| compound | method | remark | standard deviation over samples of the long-range migration barrier from the deepest site (charge +1) [eV] |
|---|---|---|---|
| interstitial hydrogen in amorphous indium hafnium oxide (In:Hf = 5:1) | DD-PBE0 | a learned potential made the glass; the activation energy is too high, to judge by measurements on In-Ga-Zn oxides | 0.15 |
| interstitial hydrogen in amorphous gallium zinc oxide (Ga:Zn = 1:1) | DFT (r2SCAN) | a learned potential made the glass; the activation energy is too high, to judge by measurements | 0.10 |
| hydrogen interstitial defect in amorphous In-Hf-Zn oxide of metal composition In:Hf:Zn = 3:1:2 | DFT (r2SCAN) | a learned potential made the glass; the activation energy is too high, to judge by measurements on In-Ga-Zn oxides | 0.20 |
| hydrogen interstitial defect in amorphous In-Ga-Zn oxide of metal composition In:Ga:Zn = 1:1:4 | DD-PBE0 | a learned potential made the glass; the activation energy is too high, to judge by measurements | 0.10 |